Computed values

LDA (VWN) run on Nb2AlC MAX phase (P63/mmc, No. 194) finished: DOS within ~0.2 eV of E_F = 0.406 states/eV per atom
r2SCAN meta-GGA run on orthorhombic ZrTa3Si4 (Pmm2, No. 25) finished: DOS within ~0.2 eV of E_F = 0.392 states/eV per atom
RPBE run on monoclinic ZrPtP2Cl2 (P2/m, No. 10) finished: DOS within ~0.2 eV of E_F = 0.269 states/eV per atom
DFT-LDA run on hexagonal CoNbS4 (P-6m2, No. 187) finished: DOS within ~0.2 eV of E_F = 0.747 states/eV per atom
DFT (PBEsol) run on hexagonal WAsBr (P-6m2, No. 187) finished: DOS within ~0.2 eV of E_F = 0.756 states/eV per atom
DFT-LDA run on orthorhombic ZrTiMo2Si4 (Pmm2, No. 25), +2% uniaxial deformation along [001], cell otherwise fixed finished: DOS within ~0.2 eV of E_F = 0.639 states/eV per atom
optB88-vdW run on monoclinic Ta2Nb2AsP3 (Cm, No. 8), -1.2% biaxial strain parallel to (010) (remark: doubtful) finished: DOS within ~0.2 eV of E_F = 0.123 states/eV per atom
rev-vdW-DF2 run on alpha-AuO2F6 finished: DOS within ~0.2 eV of E_F = 0.996 states/eV per atom